According to PET-OMat-S (machine-learned potential), CoSn2 in No. 70 has an E_form of -0.1 eV atom⁻¹.